Simulation summary

C4MoTiZr3 (Cm, monoclinic)
functional: PBEsol+DMFT
highest long-lived on-site d-electron moment in the paramagnetic (PM) phase: 0.161 μB
largest unscreened (instantaneous) d-shell local moment: 1.750 μB

NbMoS2Se2 (Imm2)
functional: MS0
remark: doubtful: it includes the strain energy of another functional's geometry
heat of formation: -0.83 eV/atom

Zr2RuGa3 (P63/mmc), (10-10) surface, 4.5 Å film
functional: r²SCAN
DOS near EF (about ±0.2 eV): 0.942 states/eV per atom

C5Mo2Si2Ti (P3m1, trigonal), neutral C-site vacancy (VC) (site 2 of 5), 40-atom simulation cell, with respect to the elemental phases
functional: PBEsol
E_form: 0.54 eV

Hf3S3Se7Ta2 (P3m1, trigonal), neutral Se-site vacancy (VSe) (site 7 of 7), supercell of 45 atoms
functional: r²SCAN+D3(BJ)
mean outward displacement of first-shell atoms from the defect site: 0.238 Å
largest displacement magnitude among host-lattice atoms: 0.257 Å

GeNbTi (P4/nmm, tetragonal)
functional: vdW-DF3-opt2
DOS near EF (about ±0.2 eV): 0.647 states/eV per atom

Ga2MoTi2 (P4/mbm, tetragonal), Zn substituting for Ga (ZnGa), 1-in-12 replacement
functional: r²SCAN+rVV10
substitutional energy: 1.15 eV

SbY2 (P4/nmm, tetragonal), (100) face, slab thickness = 11.0 Å
functional: LDA
DOS near EF (about ±0.2 eV): 1.142 states/eV per atom